* amorphous MoO3 with 4.1 OH per nm² (a model of molybdenum's native oxide), reaction O-H* + MoO2Cl2 → O-MoO2Cl* + HCl at a full inhibitor layer of acetic acid (bound by AcOH + OH* → C2H3O2* + H2O; 4.1 per nm²), less one molecule per cell,, 1.46 nm² cell: rev-vdW-DF2//r2SCAN+rVV10 (remark: not checked against measurements; a structure isn't fully relaxed; from a constrained structure, not a true saddle; one patch of a glass that a learned potential made; the reference layer relaxed to a lower form) ETS relative to the separated reactants -0.13 eV, activation barrier relative to the adsorbed state 0.37 eV, ΔETS, inhibited minus uninhibited surface, each at its best site -0.29 eV
* clean rhodium (111) surface, bis(ethylcyclopentadienyl)ruthenium adsorbed on a full inhibitor layer of aniline (bound by aniline → C6H6N* + ½ H2; 3.0 per nm²), less one molecule per cell,, simulation cell cross-section 0.99 nm²: r2SCAN+rVV10 (remark: r2SCAN+rVV10's magnetism here may be an artefact) shortest H–Rh distance between the molecule and the surface (H in the molecule, Rh in the surface) 2.30 Å, precursor Ru height above the top non-hydrogen atom of the undisturbed layer 2.7 Å, adsorbate net charge from Bader analysis 0.00 e
* clean tungsten (110) surface, reaction Hf(NMe2)4 → C8H23HfN4* + H* (by C-H scission; Hf(NMe2)4 = tetrakis(dimethylamido)hafnium) at a full inhibitor layer of aniline (bound by aniline → C6H6N* + ½ H2; 2.7 per nm²), simulation cell cross-section 1.48 nm²: optB88-vdW//r2SCAN+rVV10 (remark: not checked against measurements; an unconfirmed saddle; the inhibitors move aside, over an unknown barrier) ETS relative to the separated reactants 0.13 eV, activation barrier relative to the adsorbed state 1.25 eV, ΔETS, inhibited minus uninhibited surface, each at its best site 3.06 eV
* AlN(0001), with NH2 on three in four of the top Al atoms and NH3 on the rest, carrying the product of N-H* + Mo(NMe2)4 → N-Mo(NMe2)3* + HNMe2, H2 adsorbed, simulation cell cross-section 1.00 nm²: optB88-vdW//r2SCAN+rVV10 (remark: not checked against measurements; its electronic state is in doubt; the polar slab has an unscreened field; the precursor's own reaction is doubtful; the reference surface relaxed to a lower form) adsorption energy for molecular (undissociated) adsorption, negative if favourable -0.13 eV